formula & space group & case & method & remark & result \\
\hline
4-atom Al nucleus on a substrate-free MoS$_2$ monolayer with one S vacancy for every 16 top S sites & - & lowest form found, unreacted with the surface & HSE06+D3(BJ)//r2SCAN+rVV10 & the same calculation in r2SCAN+rVV10 missed its lab check & binding energy per atom against free atoms (positive if bound) 3.21 eV \\
Ru(PF$_3$)$_3$* → Ru(PF$_3$)$_2$* + PF$_3$* on Ru(0001) & - & - & harmonic transition-state theory on r2SCAN+rVV10//rev-vdW-DF2 & the same calculation in rev-vdW-DF2 missed its lab check on barriers; an earlier saddle may be higher & log10 of the forward rate constant in s⁻¹ (200 °C) 8.6; log10 of the forward rate constant in s⁻¹ (300 °C) 9.3; log10 of the forward rate constant in s⁻¹ (400 °C) 9.7; log10 of the backward rate constant in s⁻¹ (300 °C, per site at unit coverages) 6.5 \\
the reaction MoI4(g) + 4/3 BH3(g) → Mo(s) + 4/3 BI3(g) + 2 H2(g) & - & - & optB88-vdW//rev-vdW-DF2 & this method missed its lab check, putting depositions too far uphill & electronic reaction energy -0.99 eV; reaction free energy with each gas at 1 bar (200 °C) -1.46 eV; reaction free energy with each gas at 1 bar (300 °C) -1.53 eV; reaction free energy with each gas at 1 bar (400 °C) -1.60 eV \\
clean Si(001)-(2×1) surface & - & neutral C atom on Si's site, 2.36 nm² cell & r2SCAN+rVV10 & this method missed its lab check & segregation energy from the ninth atomic layer to the top atomic layer (negative if favourable) -0.85 eV; segregation energy from the ninth atomic layer to the second atomic layer (negative if favourable) -0.19 eV; segregation energy from the ninth atomic layer to the third atomic layer (between the dimer rows) (negative if favourable) 0.44 eV; segregation energy from the ninth atomic layer to the third atomic layer (under a dimer row) (negative if favourable) -0.70 eV; segregation energy from the ninth atomic layer to the fourth atomic layer (between the dimer rows) (negative if favourable) 0.32 eV; segregation energy from the ninth atomic layer to the fourth atomic layer (under a dimer row) (negative if favourable) -0.66 eV \\
α-cristobalite SiO2(101) with 4.9 single silanols per nm² & - & reaction O-BCl2* + H2O → O-BCl(OH)* + HCl (co-reactant's ligand exchange; following O-H* + BCl3 → O-BCl2* + HCl; the grafted B is bonded to one O of the surface), 1.63 nm² cell & HSE06-D3(BJ)//r2SCAN+rVV10 & not checked against measurements & adsorption energy before reaction (negative if bound) -0.94 eV; reaction energy (from the separated reactants to the separated products) -0.45 eV; reaction energy (from the separated reactants to the separated products, at the best site found) -0.62 eV; reaction energy (from the separated reactants to the adsorbed products, before desorption) -0.89 eV; desorption energy of the gaseous product 0.44 eV \\
triclinic HZO & #2 & Mg interstitial defect (Mg$_{\mathrm{i}}$), an ordered alloy & r2SCAN with HSE06 band edges & the carriers may be the host's own; a lower state may be missing & zero phonon line (hole capture at charge +1) 4.64 eV; relaxation energy (hole capture at charge +1) 1.00 eV; emission width at 300 K (hole capture at charge +1) 0.64 eV \\
a-InGaZnO (In:Ga:Zn = 1:3:6) & - & Zn atom (neighbours O at 1.94, 1.97, 2.00 and 2.37 Å; nearest metal Ga at 2.84 Å; 2.07 Å from the defect) at an O vacancy (charge +1; the missing O was bonded to 1 Ga and 3 Zn; nearest metals Ga at 1.7 Å, Zn at 2.1 Å, Zn at 2.4 Å, Zn at 2.7 Å and Zn at 3.3 Å) & HSE06 on r2SCAN geometries & not checked against measurements; a learned potential made the glass; the isotropic part lacks core polarization; this form is never the stable one in HSE06 & isotropic ⁶⁷Zn hyperfine coupling 28.1 MHz; principal ⁶⁷Zn hyperfine value (smallest in size) 24.3 MHz; principal ⁶⁷Zn hyperfine value (middle in size) 28.0 MHz; principal ⁶⁷Zn hyperfine value (largest in size) 32.0 MHz \\
Ir(111) slab with a p(2×2) array of O adatoms in threefold fcc positions (¼ monolayer) & - & surface Ir atom (bonded to 9 Ir, and to O of the adsorbate; 1.2 Å below the adsorbate-free surface's top heavy atom) beside intact adsorbed MeOH, coverage 0.98 per nm² & RPBE ΔSCF on r2SCAN+rVV10 geometries & - & core-level Ir 4f7/2 binding energy (from the Fermi level, calibrated to one measured line) 60.46 eV; core-level Ir 4f7/2 binding-energy shift (relative to the substrate's own line) -0.35 eV \\
gas-phase reaction TaF4(NiPr2) → TaF4(NHiPr) + propene & - & - & r2SCAN-D4//PBE0-D3(BJ) & not checked against measurements & reaction enthalpy at 298 K 68.4 kJ/mol \\
amorphous InGaZnO4 of low density (5.53 g/cm³) & - & O atom (bonded to 2 Ga and 1 Zn; 2.62 Å from the defect) at interstitial H (charge -1; as a hydroxyl; nearest metals Zn at 2.4 Å, Ga at 2.4 Å, Ga at 2.5 Å, Ga at 2.6 Å and In at 2.7 Å) & HSE06 on r2SCAN geometries & such values missed their lab check; a learned potential made the glass; metals trap two of the electrons, and in HSE06 such forms are almost never as stable as charge +1; includes a lasting rearrangement of the glass & quadrupole coupling C_Q of ¹⁷O 5.43 MHz \\
monoclinic hafnium oxide & - & Ir interstitial defect (Ir$_{\mathrm{i}}$), net spin 1 μB at charge +4 and 0 μB at charge +3 & r2SCAN + one-dimensional multiphonon theory with HSE06 coupling & an unsure charge correction; the host also self-traps holes; the repulsion is overstated; such values missed their lab check badly, and real capture can be far faster & direct multiphonon capture cross-section at 300 K (hole capture at charge +3) 2.2e-23 cm² \\
zinc-blende GaP & F-43m & Cu on Ga's site & DD-RSH-CAM & may be too deep; this method missed its lab check on levels & zero phonon line (hole capture at charge -2) 1.26 eV; relaxation energy (hole capture at charge -2) 0.22 eV; mean phonon energy (hole capture at charge -2) 32 meV; lower bound on the Huang Rhys factor (hole capture at charge -2) 7.1; classical barrier to nonradiative capture (hole capture at charge -2) 1.20 eV; emission peak if radiative (hole capture at charge -2) 1.03 eV \\
an isolated pair of neutral Sc and Te atoms & - & lowest electronic state found, classical scattering by the repulsive part of the potential, by centre-of-mass energy & scalar-relativistic r2SCAN & not checked against measurements & momentum-transfer cross section (at 100 eV) 4.84 Å²; momentum-transfer cross section (at 300 eV) 2.90 Å²; momentum-transfer cross section (at 1000 eV) 1.46 Å²; momentum-transfer cross section (at 3000 eV) 0.736 Å² \\
HfCl$_4$ adsorbed on the Hf/N termination of HfN(100) & - & - & detailed balance with unit sticking on rev-vdW-DF2 & this method missed its lab check on binding energies; the program warned about an electronic state & log10 of the desorption rate constant in s⁻¹ (200 °C) -27.5; log10 of the desorption rate constant in s⁻¹ (300 °C) -19.6; log10 of the desorption rate constant in s⁻¹ (400 °C) -14.1 \\
InAl7N8 & Cm & Ni on Al's site, an ordered alloy, on the 2a site with 4 N neighbours at a mean 1.91 Å & r2SCAN with HSE06 band edges & not converged with the cell's size; less sure for a partly filled d or f shell; a charge may not be stable; the host's gap may be too narrow; this method missed its lab check & transition level above valence band (+2/+1) 0.00 eV; transition level below conduction band (+2/+1) 4.53 eV \\
free-standing HfO$_2$ slab (parent phase: monoclinic P21/c, orientation: (-111), cation layers: 6) & - & bare, doped with 1 Si for Hf per 44 Å² cell, dopants in the middle layers & r2SCAN on r2SCAN+rVV10 geometries & not checked against measurements & solution energy (taking up α-cristobalite and giving off monoclinic HfO2) 2.258 eV per Si; magnitude of the change on doping in the vacuum-level step 0.08 eV \\
surface reaction Al(CH$_3$)$_3$(ads) + RhF$_6$(ads) → Al(CH$_3$)$_3$F(ads) + RhF$_5$(ads) on Al/Rh-terminated RhAl(110) & - & - & rev-vdW-DF2 & further bonds break past the saddle & Rh-F distance in the transition state (breaking bond) 1.92 Å; Al-F distance in the transition state (forming bond) 3.08 Å; magnitude of the transition state's imaginary frequency (rigid slab) 55 cm-1; net Bader charge on the adsorbate in the transition state -1.86 e \\
gas-phase dissociation Si2H5(NiPr2) → SiH3SiHN(CH(CH3)2)2 + H & - & parent molecule: (diisopropylamino)disilane & r2SCAN-D4//ωB97X-D3(BJ) & not checked against measurements & bond dissociation energy at 0 K 3.42 eV \\
ruthenium in place of an tantalum atom in amorphous Ta$_2$N & - & mean over sites & DFT (r2SCAN) & not checked against measurements; a learned potential made the glass; some hops differ from the host atom's; only 2 sites gave a value; sites were chosen for an easy hop of the host's atom & binding energy to a neighbouring Ta vacancy (positive if they attract) -0.11 eV; activation energy of the vacancy hop relative to Ta's own (barrier difference less binding) -0.12 eV \\
(100) face of Si$_{0.5}$Ge$_{0.5}$, 2×1 reconstructed and covered with one hydrogen per dimer atom, after gaining 4.9 HF units per square nanometer & - & recoil ejection of F from the surface, kick along the outward normal to the F atom, which has 1 F-Si bond to the surface and is outermost, 1.22 nm² cell at 0 K & HSE06 on r2SCAN geometries & not checked against measurements & frozen-atom removal energy (to take neutral F far away with every atom frozen) 6.61 eV \\
the gas-phase reaction InCp + H2O → In(OH) + CpH & - & - & ωB97M(2)//PBE0-D3(BJ) & not checked against measurements; the barrier from the reactants' complex may be much higher & activation enthalpy at 298 K (one step, from separated reactants) 73.6 kJ/mol \\
a-Si$_3$N$_4$ with 4.3 NH$_2$/nm² and 4.3 NH/nm² & - & tetrakis(dimethylamido)titanium adsorbed on a full inhibitor layer of acetic acid (bound by AcOH + NH2* → C2H3O2* + NH3; 4.3 per nm²), 1.16 nm² cell & optB88-vdW//r2SCAN+rVV10 & not checked against measurements; one patch of a glass that a learned potential made; the slab has a lower form & molecular adsorption energy (negative if bound) -1.12 eV \\
reaction Al(CH3)3Cl* + TiCpCl2* → Ti(CH3)CpCl2* + Al(CH3)2Cl* on Al-terminated Al3Ti(110) & - & - & harmonic transition-state theory on optB88-vdW//rev-vdW-DF2 & the same calculation in rev-vdW-DF2 missed its lab check on barriers; only an estimate, as no saddle converged & log10 of the forward rate constant in s⁻¹ (200 °C, per site at unit coverages) -0.6; log10 of the forward rate constant in s⁻¹ (300 °C, per site at unit coverages) 2.0; log10 of the forward rate constant in s⁻¹ (400 °C, per site at unit coverages) 3.8 \\
first transition state in the aqueous cleavage of the Ge-Ge bond of Ge(OGeH3)3-GeH3 (a cluster model of germanium under its native oxide) by OH⁻ & - & 3 further explicit waters, etchant at 1 mol/L, associative path; at this point: Ge-O forms & ωB97M-V/SMD//B3LYP-D4 & - & Ge-Ge Wiberg bond order (bond to the leaving group) 0.91; intrinsic atomic orbital charge on the central Ge 1.29 e; intrinsic atomic orbital charge on the leaving Ge 0.30 e; Ge-O Wiberg bond order (forming bond) 0.09 \\